Calculated properties

hexagonal GaN, substitutional Al impurity at the Ga site adjacent to a substitutional B impurity at the Ga site (AlGa–BGa), charge +1, spin 1/2, about Cs symmetry, nucleus: Ga with 4 N at 1.93 to 2.05 Å, 5.21 Å from the atom with the most spin by r²SCAN on HSE06 geometries => nuclear quadrupole coupling constant (NQCC) of gallium-69 24.0 MHz, spin density integrated over the atom's Voronoi cell 0.001 electrons
β-Ga₂O₃ in C2/m, monoclinic, substitutional Be impurity at the Ga site adjacent to a substitutional F impurity at the O site (BeGa–FO), charge +1, spin 1/2, on the Ga site with 4 O at a mean 1.84 Å and the O site with 3 Ga at a mean 1.91 Å, about C1 symmetry, nucleus: Ga with 4 O at 1.82 to 1.87 Å, 3.38 Å from the atom with the most spin by DD-PBE0 on HSE06 geometries => nuclear quadrupole coupling constant (NQCC) of gallium-69 21.0 MHz, spin density integrated over the atom's Voronoi cell -0.002 electrons